First-principles data

compound	system	theory	remark	minor principal strain imposed on the electrode to fit the film (positive in tension) [%]	maximum principal strain of the electrode matched to the film (tensile positive) [%]
shorted capacitor of tetragonal (P42/nmc) ZrO2 (100) between O-ended RuO2(100) electrodes	8 cation planes thick, clamped to the polar phase's lattice, pseudocubic indices, fourfold axis in the plane along the polar phase's long axis, rutile RuO2 strained to fit the film, single domain	r2SCAN+rVV10	not checked against measurements	-3.5	-0.8